Simulation summary

rhombohedral Ag1 B1 Pd1 Pt1 (R3m), (11-20) surface plane, thickness t = 7.7 Å / r2SCAN+SOC / vacuum work function: 4.86 eV
orthorhombic Ga3 Mg2 Ni1 (Cmcm), (010) surface plane, thickness t = 4.2 Å / HSE12 / vacuum work function: 3.89 eV
orthorhombic Cu1 Ni2 Ti1 (Pmmn), (100) surface plane, thickness t = 4.2 Å / HSE12s / vacuum work function: 4.38 eV
orthorhombic Co7 Cu1 (Imm2), (100) surface plane, thickness t = 4.9 Å / r2SCAN / vacuum work function: 4.50 eV